{"formula": "N/Ti-terminated TiN(100) with an adlayer of H atoms", "case": "surface cell area 1.07 nm²", "xc": "RPBE//rev-vdW-DF2", "remark": "not checked against measurements", "ΔE_f per adsorbate at 0.9 nm^-2 vs. H2(g), mean [eV]": 0.31, "ΔE_f per adsorbate at 3.7 nm^-2 vs. H2(g), mean [eV]": 0.44, "ΔE_f per adsorbate at 5.6 nm^-2 vs. H2(g), mean [eV]": 0.47, "ΔE_f per adsorbate at 9.3 nm^-2 vs. H2(g), mean [eV]": 0.50, "ΔE_f per adsorbate at 11.2 nm^-2 vs. H2(g), mean [eV]": 0.53}
{"formula": "vacuum-separated HfO2 (110) slab containing 8 cation layers and constructed from the monoclinic structure (space group P21/c)", "case": "38 Å² surface cell with 3 O chemisorbed on each side of the slab in a peroxide configuration", "xc": "r2SCAN+rVV10", "remark": "not checked against measurements", "mean bond length of surface oxygen with 3 cation neighbours [angstrom]": 2.06, "average Bader charge on surface O atoms bonded to 3 cations [e]": -1.27, "mean bond length of peroxide O bound to 1 cation (at the surface) [Å]": 2.04, "mean Bader charge of peroxide O bound to 1 cation (at the surface) [e]": -0.57, "mean bond length of peroxide O bound to 2 cations (at the surface) [Å]": 2.17, "mean Bader charge of peroxide O bound to 2 cations (at the surface) [e]": -0.65}
{"formula": "Σ53 (950)[001] symmetric tilt grain boundary in bcc Ta", "xc": "r2SCAN meta-GGA", "remark": "not checked against measurements; may depend on the cell's size", "work of separation of the interface [J/m²]": 3.94}
{"formula": "Σ5 (310)[001] symmetric tilt grain boundary in rutile SnO2", "xc": "r2SCAN meta-GGA", "distance from the center of the largest interstitial hole to the nearest nucleus [angstrom]": 2.28}
{"formula": "the reaction AlCl4* → AlCl3* + Cl* on Al/Co-terminated CoAl(110)", "xc": "rev-vdW-DF2", "remark": "this method missed its lab check; a bond is so stretched that an adsorbate may be little more than its pieces; the barrier may be too low, as DFT didn't follow the whole path", "activation energy from the adsorbed reactant [eV]": 0.31}
{"formula": "clean Ru(0001)", "case": "surface Ru atom (bonded to H and 9 Ru; level with the adsorbate-free surface's top heavy atom; one of 2 alike) beside reacted HexSH (split into C6H13S (on Ru) and H (on Ru)), adsorbed at a surface density of 0.99 × 10¹⁴ per cm²", "xc": "r2SCAN on r2SCAN+rVV10 geometries", "remark": "other products may be lower", "Ru Bader charge (ground state) [e]": 0.02, "q_Bader(Ru) with the core hole (hole charge included) [e]": -0.26}
{"formula": "hexagonal HfRe2", "sg": "P63/mmc", "case": "geometry optimized at the r²SCAN level", "xc": "PBEsol + Boltzmann transport with a constant mean free path", "remark": "the same calculation in r2SCAN missed its lab check", "1/(e·abs(mean R_H)) at 295 K [×10²² cm⁻³]": 7.65, "Hall mobility at 295 K normalized to a 1 nm mean free path [cm²/Vs]": 0.678}
{"formula": "Mo(110), with half a layer of O in threefold hollows (2×1)", "case": "C atom (bonded to H, 2 C and Zr; one of 5 alike) of intact adsorbed ZrCp(NMe2)3, coverage 0.89 per nm²", "xc": "r2SCAN ΔSCF on r2SCAN+rVV10 geometries", "remark": "its lab check passed, but had no case like this; at best metastable, as a reacted form is lower; a charge-transfer final state, so the main line may lie higher", "C 1s core-level binding energy relative to E_F (calibrated against one experimental peak) [eV]": 284.90}
{"formula": "amorphous-phase InGaZnO4", "case": "O atom (neighbours Ga at 1.79 Å (which has 4 O), Ga at 1.79 Å (4 O); 2.96 Å from the defect) at an O vacancy holding one H (charge +1; as H on metal; the missing O was bonded to 1 Ga and 2 Zn; nearest metals Zn at 1.9 Å, Zn at 2.1 Å, Ga at 2.1 Å, Zn at 2.8 Å and In at 3.3 Å)", "xc": "r2SCAN meta-GGA", "remark": "not checked against measurements; a learned potential made the glass; includes a lasting rearrangement of the glass; without the cell's charged background, about 0.2 eV higher per unit of positive charge; with the core hole its sign may differ", "ΔE_B(O 1s, initial state) with respect to the pristine-film O average [eV]": -0.57, "initial-state contribution to the O 1s binding energy shift, referenced to the same atom with no defect present [eV]": -0.94}
{"formula": "cubic Nb", "sg": "Im-3m", "case": "Cd substituting for Nb at the (112) coherent twin boundary, laterally displaced from the ideal structure", "xc": "r2SCAN meta-GGA", "Q_Bader(Cd), site nearest the fault plane [e]": -0.78, "d_NN(Cd), site closest to fault plane [angstrom]": 2.895, "Q_Bader(Cd), far from the fault [e]": -0.80, "nearest-neighbor distance of Cd far from the fault [angstrom]": 2.939, "relaxation volume at a bulk-like site far from the fault plane [Å³]": 1.7}
{"formula": "beta-Si3N4", "sg": "P63/m", "case": "Cr on Si's site, charge -2, spin 2, about Cs symmetry, nucleus: Si with 4 N at 1.66 to 1.75 Å, 3.11 Å from the atom with the most spin, mean of 2 alike", "xc": "DD-PBE0 on HSE06 geometries", "atomic spin population (Voronoi partitioning) [electrons]": 0.015}
{"formula": "isolated neutral K–Te atom pair", "case": "lowest state found, impact parameter b = 0, vs. E_cm", "xc": "scalar-relativistic LDA", "remark": "not checked against measurements", "internuclear separation at closest approach for E = 1 eV [angstrom]": 2.111, "internuclear separation at closest approach for E = 3 eV [angstrom]": 1.983, "internuclear separation at closest approach for E = 10 eV [angstrom]": 1.737, "internuclear separation at closest approach for E = 30 eV [angstrom]": 1.454, "internuclear separation at closest approach for E = 100 eV [angstrom]": 1.145, "internuclear separation at closest approach for E = 300 eV [angstrom]": 0.856}
{"formula": "amorphous 5:1:6 indium-gallium-zinc oxide", "case": "In atom (with a share of the trapped electrons; neighbours O at 2.15, 2.18 and 2.18 Å; nearest metal In at 3.07 Å; 2.86 Å from the defect) at interstitial H (charge -1; as a hydroxyl; nearest metals Zn at 2.4 Å, Zn at 2.5 Å, In at 2.5 Å, Zn at 2.5 Å and In at 2.9 Å)", "xc": "r2SCAN meta-GGA", "remark": "not checked against measurements; a learned potential made the glass; metals trap two of the electrons, and in HSE06 such forms are almost never as stable as charge +1; includes a lasting rearrangement of the glass; without the cell's charged background, about 0.2 eV higher per unit of positive charge; with the core hole its sign may differ", "ΔE_B(In 1s, initial state) with respect to the pristine-film In average [eV]": 0.28, "initial-state contribution to the In 1s binding energy shift, referenced to the same atom with no defect present [eV]": 0.26}
{"formula": "yttrium-doped wurtzite Al0.83Sc0.17N (8.33% of cation sites)", "case": "unstressed single-domain crystal, disorder represented by a single Al36Sc8Y4N48 quasirandom cell", "xc": "HSE06 hybrid DFT", "remark": "the same calculation in r2SCAN+rVV10 missed its lab check", "d33 [pm/V]": 14.6, "d31 [pm/V]": -5.6, "d15 [pm/V]": -3.0, "effective piezoelectric coefficient d33,f of a clamped film along c [pm/V]": 8.87}
{"formula": "wurtzite GaN with 8.33% Mg and 8.33% Si on the cation sublattice", "case": "(0001) film, 0% epitaxial strain, one Ga40Mg4Si4N48 SQS supercell", "xc": "DFT (PBEsol)", "remark": "not checked against measurements", "lattice constant a [angstrom]": 3.176, "cell length c [angstrom]": 5.172}
{"formula": "wurtzite GaN with 4.17% Zn and 4.17% Zr on the cation sublattice", "case": "unstressed single-domain crystal, disorder represented by a single Ga44Zn2Zr2N48 quasirandom cell", "xc": "r2SCAN meta-GGA", "remark": "the same calculation in r2SCAN+rVV10 missed its lab check", "d33 [pm/V]": 3.2, "d31 [pm/V]": -1.6, "d15 [pm/V]": -3.1, "effective piezoelectric coefficient d33,f of a clamped film along c [pm/V]": 2.31}